Crystal & Symmetry & Functional & Result \\
\hline
Er2Co(SO4)2(TeO3)2 & P-1, No. 2 & r2SCAN+U & electron mass 2° off the a-axis 38 mₑ \\
RbCuUTe3 & Cmcm, No. 63 & r2SCAN+rVV10 & c-axis electron effective mass 1.6 mₑ; electron effective mass along the a axis 1.8 mₑ \\
C14H10O4 & P2/c, No. 13 & r2SCAN+rVV10 & conduction-band effective mass 36° off the bc-plane normal 0.84 mₑ; electron effective mass m_e* along the b direction 1.8 mₑ; effective mass of electrons at an angle of 22° to [10−1] 2.2 mₑ \\
Ba4CePd3O12 & C2/m, No. 12 & r²SCAN & electron effective mass m_e* along the b direction 6.8 mₑ; effective mass of electrons at an angle of 10° to [10−1] 10 mₑ; effective mass of electrons at an angle of 6° to [101] 19 mₑ \\